Calculated properties

TS3 structure on the aqueous-phase pathway for Ti–O scission of Ti(OH)2F-OTi(OH)3 (a molecular model of TiO2) by the HF2⁻ anion, 3 further explicit waters, etchant at 1 mol/L, a path on which the metal first binds the new group; at this point: Ti-O breaks by ωB97M-V/SMD//B3LYP-D4 -> Ti-O Wiberg bond order (bond to the leaving group) 0.04